Simulation summary

FeCo2Ge (space group P4/mmm), +1.6% biaxial strain in the (001) plane, other dimensions held by r2SCAN meta-GGA -> density of states within about 0.2 eV of the Fermi level 0.251 states/eV per atom, mean Fermi velocity 6.005 10⁵ m/s, spin polarisation near the Fermi level 28.51 %, largest spin moment on one atom 3.068 μB
tetragonal IrNiP (space group P4/nmm) by HSEsol -> density of states within about 0.2 eV of the Fermi level 0.058 states/eV per atom
tetragonal W4Ni (space group I4/m) by optB88-vdW -> density of states within about 0.2 eV of the Fermi level 0.978 states/eV per atom
hexagonal CaNiSi2 (space group P63/mmc) by r2SCAN meta-GGA -> density of states within about 0.2 eV of the Fermi level 0.293 states/eV per atom, energy relative to the Cmcm structure 14.98 meV/atom